Calculated properties

| formula | case | theory | remark | intrinsic Ec from the steepest slope of the path (forward) [MV/cm] | backward-switching intrinsic Ec, from the steepest gradient of the energy–polarization path [MV/cm] |
|---|---|---|---|---|---|
| wurtzite Al0.67Sc0.33N with La on 16.7% of the cation sites | (0001) film at +1% biaxial strain, one quasi-random Al24Sc16La8N48 cell, uniform polarization reversal through the layered hexagonal structure | DFT (PBEsol) | the same calculation in r2SCAN+rVV10 missed its lab check; real films switch at far lower fields | 18.7 | 23.3 |
| polar orthorhombic (Pca21) HfO2 with Gd on 3.12% of the cation sites and Ta on 3.12% of the cation sites | stress-free, one quasi-random Hf30GdTaO64 cell, uniform polarization reversal with oxygen crossing the cation planes, through Pbcm | DFT-LDA | the same calculation in r2SCAN+rVV10 missed its lab check; real films switch at far lower fields | 19.5 | 20.9 |